Simulation summary

Cs3Pm2ErTe6 in C2/m, #12 by r2SCAN+rVV10 shifted to the HSE06 gap -> refractive index at 589 nm (perpendicular to the ab plane) 2.63, refractive index at 589 nm (along b) 2.86, refractive index at 589 nm (along a) 2.87
KNa2AuS2 in Pnnm, #58 by r2SCAN+rVV10 shifted to the HSE06 gap -> refractive index at 589 nm (along a) 2.31, refractive index at 589 nm (along b) 2.13, refractive index at 589 nm (along c) 2.00
Fe2TiO4 in C2/c, #15 by r2SCAN+U shifted to the HSE06 gap -> refractive index at 589 nm (at 11° from c) 2.35, refractive index at 589 nm (at 55° from a) 2.48, refractive index at 589 nm (along b) 2.92
K2ZrRe2N6 in C2/m, #12 by r2SCAN shifted to the HSE06 gap -> refractive index at 589 nm (nearly perpendicular to the ab plane) 2.55, refractive index at 589 nm (at 3° from a) 2.95, refractive index at 589 nm (along b) 3.00
Sr2Ca2Sb2O in I4/mmm, #139 by r2SCAN+rVV10 shifted to the HSE06 gap -> refractive index at 589 nm (across c) 3.16, refractive index at 589 nm (along c) 3.07
Cs2PuBr5Cl in I4mm by r2SCAN+rVV10 shifted to the HSE06 gap -> refractive index at 589 nm (across c) 1.97, refractive index at 589 nm (along c) 1.95
NaPbLaBr6 in P-31c by r2SCAN+rVV10 shifted to the HSE06 gap -> refractive index at 589 nm (across c) 2.01, refractive index at 589 nm (along c) 1.99
Na3Tl3PbCl8 in R-3m, #166 by r2SCAN+rVV10 shifted to the HSE06 gap -> refractive index at 589 nm (across c) 1.93, refractive index at 589 nm (along c) 1.96
C18H11N3O2 in P1, #1 by r2SCAN+rVV10 shifted to the HSE06 gap -> refractive index at 589 nm (at 37° from b) 1.76, refractive index at 589 nm (at 29° from c) 2.39, refractive index at 589 nm (at 43° from a) 4.43
NaLiBa2Br6 in P21/c, #14 by r2SCAN+rVV10 shifted to the HSE06 gap -> refractive index at 589 nm (at 6° from a) 1.86, refractive index at 589 nm (nearly perpendicular to the ab plane) 1.86, refractive index at 589 nm (along b) 1.87
LiRh(SO4)2 in C2/m by r2SCAN shifted to the HSE06 gap -> refractive index at 589 nm (at 37° from c) 1.85, refractive index at 589 nm (at 39° from a) 1.90, refractive index at 589 nm (along b) 1.90
BaNb2O4 in Pbcm, #57 by r2SCAN shifted to the HSE06 gap -> refractive index at 589 nm (along a) 3.24, refractive index at 589 nm (along b) 2.23, refractive index at 589 nm (along c) 3.33
BiZnO2F in P4mm, #99 by r2SCAN shifted to the HSE06 gap + spin-orbit coupling -> refractive index at 589 nm (across c) 2.15, refractive index at 589 nm (along c) 1.97
GaSI in Pca21, #29 by r2SCAN+rVV10 shifted to the HSE06 gap -> refractive index at 589 nm (along a) 2.23, refractive index at 589 nm (along b) 2.45, refractive index at 589 nm (along c) 2.29
InNbB2O6 in Pmn21 by r2SCAN shifted to the HSE06 gap -> refractive index at 589 nm (along a) 2.05, refractive index at 589 nm (along b) 2.14, refractive index at 589 nm (along c) 2.01
AgC2N3 in Pnma, #62 by r2SCAN+rVV10 shifted to the HSE06 gap -> refractive index at 589 nm (along a) 2.37, refractive index at 589 nm (along b) 1.68, refractive index at 589 nm (along c) 1.88
K2CoNpO6 in I4/mmm, #139 by r2SCAN+U shifted to the HSE06 gap -> refractive index at 589 nm (across c) 2.71, refractive index at 589 nm (along c) 2.05
Na2Mg2SbP in P4mm by r2SCAN shifted to the HSE06 gap -> refractive index at 589 nm (across c) 3.10, refractive index at 589 nm (along c) 3.21
BaSnP2Se8 in P-3 by r2SCAN+rVV10 shifted to the HSE06 gap -> refractive index at 589 nm (across c) 2.82, refractive index at 589 nm (along c) 3.54
Na2Y2HfS6 in C2/m, #12 by r2SCAN shifted to the HSE06 gap -> refractive index at 589 nm (perpendicular to the ab plane) 2.27, refractive index at 589 nm (along a) 2.47, refractive index at 589 nm (along b) 2.49
LiLaZr2N4 in Cmcm, #63 by r2SCAN shifted to the HSE06 gap -> refractive index at 589 nm (along a) 3.72, refractive index at 589 nm (along b) 3.18, refractive index at 589 nm (along c) 3.02
Cs2Ag2ZrS4 in C222, #21 by r2SCAN+rVV10 shifted to the HSE06 gap -> refractive index at 589 nm (along a) 2.33, refractive index at 589 nm (along b) 2.25, refractive index at 589 nm (along c) 2.32
Sr2CdBiSb in Cmc21, #36 by r2SCAN+rVV10 shifted to the HSE06 gap -> refractive index at 589 nm (along a) 4.39, refractive index at 589 nm (along b) 4.13, refractive index at 589 nm (along c) 3.94
LiPb2GaBr6 in R3, #146 by r2SCAN+rVV10 shifted to the HSE06 gap -> refractive index at 589 nm (across c) 2.30, refractive index at 589 nm (along c) 2.28
Fr2SnAt2Cl2 in I4/mmm, #139 by r2SCAN shifted to the HSE06 gap + spin-orbit coupling -> refractive index at 589 nm (across c) 2.34, refractive index at 589 nm (along c) 2.67
AcTeCl in P4/nmm, #129 by r2SCAN shifted to the HSE06 gap + spin-orbit coupling -> refractive index at 589 nm (across c) 2.79, refractive index at 589 nm (along c) 2.56
Ta2VF12 in P-1, #2 by r2SCAN+U+rVV10 shifted to the HSE06 gap -> refractive index at 589 nm (at 40° from a) 1.63, refractive index at 589 nm (at 29° from c) 1.66, refractive index at 589 nm (at 23° from b) 1.67
K3Li(SeO4)2 in P-3m1, #164 by r2SCAN shifted to the HSE06 gap -> refractive index at 589 nm (across c) 1.64, refractive index at 589 nm (along c) 1.66
NaPa2UO8 in F222, #22 by r2SCAN shifted to the HSE06 gap -> refractive index at 589 nm (along a) 2.25, refractive index at 589 nm (along b) 2.19, refractive index at 589 nm (along c) 2.22
La2OsO5 in I4/m, #87 by r2SCAN shifted to the HSE06 gap -> refractive index at 589 nm (across c) 2.36, refractive index at 589 nm (along c) 2.85
Na2Ge(OH)6 in R-3 by r2SCAN+rVV10 shifted to the HSE06 gap -> refractive index at 589 nm (across c) 1.58, refractive index at 589 nm (along c) 1.60
ordered Ga1.5Al0.5O3 in P-1, #2 by r2SCAN shifted to the HSE06 gap -> refractive index at 589 nm (at 18° from b) 1.83, refractive index at 589 nm (at 15° from c) 1.85, refractive index at 589 nm (at 42° from a) 1.85